Calculated properties

With PBEsol, we obtain for the $\mathrm{Al_{Ga}}$ defect (9-fold site) in CaNiGa$_6$ (P4/mmm) (substitution level 1/24) a DOS near E$_F$ (about ±0.4 eV) of 0.277 states/eV per atom.
Calculations on an YScCu$_2$O$_4$(11$\bar{2}$0) slab (P$\bar{3}$m1) (6.7 Å thick) with r²SCAN yield a surface energy of 0.99 J/m².
Calculations on a (0001) film of Sc3Zr (about 8 Å thick) with HSE12s yield a WF of 3.95 eV.
With HSE06, we obtain for the $\mathrm{Hg_{Ga}}$ defect in ordered Ga$_{0.25}$Al$_{0.75}$As$_{0.5}$Sb$_{0.5}$ (P3m1) (substitution level 1/4) a calculated largest E$_g$ near the Fermi energy of 0.485 eV and a calculated energy gap between occupied and unoccupied states of 0.000 eV.